DFT results

- cleavage of hydrogen from surface-bound COOH, with CO2 and H both staying adsorbed, on Al3Ta(110) terminated by aluminum: rev-vdW-DF2 (remark: this method missed its lab check; further bonds break past the saddle) transition-state energy relative to the adsorbed reactant 0.88 eV
- decomposition of surface-bound CH3I to surface-bound CH3 and iodine adatom on Co(0001): rev-vdW-DF2 (remark: this method missed its lab check) transition-state energy relative to the adsorbed reactant 0.43 eV, transition-state energy referenced to the vapor-phase reactant -0.52 eV
- decomposition of surface-bound SiBr3 to surface-bound SiBr2 and bromine adatom on W(110): RPBE//rev-vdW-DF2 (remark: a reactant or product has no intact minimum; further bonds break past the saddle) transition-state energy relative to the adsorbed reactant 0.04 eV
- the reaction NH2* → NH* + H* on Ir(111) precovered with 5.8 NH per nm², 1.03 nm² cell: RPBE//rev-vdW-DF2 transition-state energy relative to the adsorbed reactant 1.35 eV, reverse reaction barrier with respect to separately adsorbed products 1.22 eV, ΔE_TS relative to the clean surface (gas-phase reference for both) 0.90 eV
- the reaction Ta(HI)N* → TaN* + HI* on N-terminated ε-TaN(10-11): rev-vdW-DF2 (remark: this method missed its lab check; the saddle is mainly another motion than the bond's breaking; further bonds break past the saddle) transition-state energy relative to the adsorbed reactant 0.41 eV
- the reaction cyclo[C(CH2CH3)(SiH3)CHCHCHCH]* → cyclo[C(CH2CH3)(SiH2)CHCHCHCH]* + H* on Si-terminated CoSi2(111): optB88-vdW//rev-vdW-DF2 (remark: the same calculation in rev-vdW-DF2 missed its lab check) transition-state energy relative to the adsorbed reactant 0.66 eV, transition-state energy referenced to the vapor-phase reactant -0.05 eV
- surface reaction Ru(CO)3_ads → Ru(CO)2_ads + CO_ads over Ru(10-15): optB88-vdW//rev-vdW-DF2 (remark: the same calculation in rev-vdW-DF2 missed its lab check) transition-state energy relative to the adsorbed reactant 0.03 eV
- elementary step HCO* → CH* + O* on the Ni-terminated (100) surface of δ-Ni2Si (axes b < a < c): rev-vdW-DF2 (remark: this method missed its lab check) transition-state energy relative to the adsorbed reactant 1.04 eV
- reaction Al(N(CH3)2)(C2H5)* → Al(N(CH3)2)* + C2H5* on Al/Sc-terminated Al3Sc(111): optB88-vdW//rev-vdW-DF2 (remark: the same calculation in rev-vdW-DF2 missed its lab check) transition-state energy relative to the adsorbed reactant 1.35 eV
- elementary step *SiCl → *Cl + *Si on Ni(111): r2SCAN+rVV10//rev-vdW-DF2 (remark: the same calculation in rev-vdW-DF2 missed its lab check) transition-state energy relative to the adsorbed reactant 0.59 eV
- CH2C(ads) → CH2(ads) + C(ads) on Mo(111): r2SCAN+rVV10//rev-vdW-DF2 (remark: the same calculation in rev-vdW-DF2 missed its lab check) transition-state energy relative to the adsorbed reactant 0.87 eV
- the reaction Al(iPr-amd)* → Al* + iPr-amd* on Cu(111), iPr-amd: N,N'-diisopropylacetamidinate: rev-vdW-DF2 (remark: this method missed its lab check) transition-state energy relative to the adsorbed reactant 1.91 eV
- Ti–Br bond cleavage in adsorbed TiBr, leaving Ti* and Br*, on Al3Ti(110) with Al termination: r2SCAN+rVV10//rev-vdW-DF2 (remark: the same calculation in rev-vdW-DF2 missed its lab check; the program warned about an electronic state; the saddle has no imaginary mode on a rigid slab) transition-state energy relative to the adsorbed reactant 1.27 eV
- CH3C(O)CHC(CH2)O* → CH3CCHC(CH2)O* + O* on Ni/Si-terminated NiSi(111): RPBE//rev-vdW-DF2 (remark: the barrier may be far too high, as the path may not begin at the reactant's lowest pose) transition-state energy relative to the adsorbed reactant 0.93 eV
- CH2CHC* → CH2* + CHC* reaction on silicon-terminated PtSi(011) (axes b < a < c): r2SCAN+rVV10//rev-vdW-DF2 (remark: the same calculation in rev-vdW-DF2 missed its lab check) transition-state energy relative to the adsorbed reactant 1.60 eV
- SiF3CH3* → SiF2CH3* + F* on Si-terminated tetragonal MoSi2(112) with 14.5 F/nm² preadsorbed, cell cross-section 1.24 nm^2: optB88-vdW//rev-vdW-DF2 (remark: the same calculation in rev-vdW-DF2 missed its lab check on clean surfaces' barriers; the surface itself rearranges; the layer rearranges into a lower form than its reference; an adsorbed state may be short-lived; the layer has a lower arrangement that the search missed; counts from the reactant's rearranged layer; the top may be too high, as its layer is in a higher form than the reactant's; may include a further rebuilding of the surface) transition-state energy relative to the adsorbed reactant 2.49 eV
- scission of SiH3* into SiH2* and H* on Si-terminated MnP-type RhSi(011) (cell axes ordered b < a < c): rev-vdW-DF2 (remark: this method missed its lab check) transition-state energy relative to the adsorbed reactant 0.20 eV
- the reaction AlHCl2* → AlHCl* + Cl* on Al-terminated θ-CuAl2(001): optB88-vdW//rev-vdW-DF2 (remark: the same calculation in rev-vdW-DF2 missed its lab check) transition-state energy relative to the adsorbed reactant 0.22 eV, transition-state energy referenced to the vapor-phase reactant -1.54 eV
- AlCl2I(ads) → AlCl2(ads) + I(ads) on Al-terminated γ-TiAl(110): optB88-vdW//rev-vdW-DF2 (remark: the same calculation in rev-vdW-DF2 missed its lab check; the saddle is mainly another motion than the bond's breaking) transition-state energy relative to the adsorbed reactant 0.10 eV, transition-state energy referenced to the vapor-phase reactant -2.00 eV
- decomposition of surface-bound RhCl2 to surface-bound RhCl and chlorine adatom on Rh(211): r2SCAN+rVV10//rev-vdW-DF2 (remark: the same calculation in rev-vdW-DF2 missed its lab check; the slab's lower magnetic state isn't used) transition-state energy relative to the adsorbed reactant 0.13 eV
- H loss from adsorbed Mo(NH)Cl4 to give MoNCl4* and H* on β-Mo2N(001) with Mo/N termination: optB88-vdW//rev-vdW-DF2 (remark: the same calculation in rev-vdW-DF2 missed its lab check; only an estimate, as no saddle converged; further bonds break past the saddle) transition-state energy relative to the adsorbed reactant 1.65 eV
- surface decomposition of CH2CH* to CH2C* + H* on the Si termination of TiSi2(111) in the C54 phase: r2SCAN+rVV10//rev-vdW-DF2 (remark: the same calculation in rev-vdW-DF2 missed its lab check) transition-state energy relative to the adsorbed reactant 1.33 eV
- decomposition of adsorbed SiCl2I to adsorbed SiClI and adsorbed Cl on silicon-terminated TiSi(210) (indexed with b < c < a): RPBE//rev-vdW-DF2 transition-state energy relative to the adsorbed reactant 0.13 eV
- reaction cyclo[C(CH2CH3)CH2CH2CH2CH2]* → cyclo[C(CH2CH3)CH2CH2CH2CH]* + H* on Si-terminated NiSi2(111): RPBE//rev-vdW-DF2 transition-state energy relative to the adsorbed reactant 1.46 eV
- CH3CH2CH2CH* → CH3CH2CH2C* + H* on the Si-terminated tetragonal WSi2(112) surface: r2SCAN+rVV10//rev-vdW-DF2 (remark: the same calculation in rev-vdW-DF2 missed its lab check) transition-state energy relative to the adsorbed reactant 0.81 eV
- Ti(NH3)F4* → Ti(NH3)F3* + F* on N/Ti-terminated TiN(100): rev-vdW-DF2 (remark: this method missed its lab check) transition-state energy relative to the adsorbed reactant 1.47 eV
- decomposition of surface-bound SiCl3OH to SiCl2OH* and Cl* on Ru/Si-terminated CsCl-type RuSi (110): optB88-vdW//rev-vdW-DF2 (remark: the same calculation in rev-vdW-DF2 missed its lab check) transition-state energy relative to the adsorbed reactant 0.78 eV, transition-state energy referenced to the vapor-phase reactant 0.18 eV
- C2H5* → CH3CH* + H* on Co/Si-terminated CoSi(100): rev-vdW-DF2 (remark: this method missed its lab check) transition-state energy relative to the adsorbed reactant 0.48 eV
- reaction AlH2(iPr-amd)* → AlH2* + iPr-amd* on Al/Co-terminated CoAl(110), iPr-amd: N,N'-diisopropylacetamidinate: RPBE//rev-vdW-DF2 (remark: only an estimate, as no saddle converged; further bonds break past the saddle) transition-state energy relative to the adsorbed reactant 3.69 eV, transition-state energy referenced to the vapor-phase reactant 1.15 eV
- reaction AlH(EtCp)* → AlH* + (EtCp)* on Al-terminated RuAl(100): rev-vdW-DF2 (remark: this method missed its lab check; DFT didn't follow the whole path) transition-state energy relative to the adsorbed reactant 0.40 eV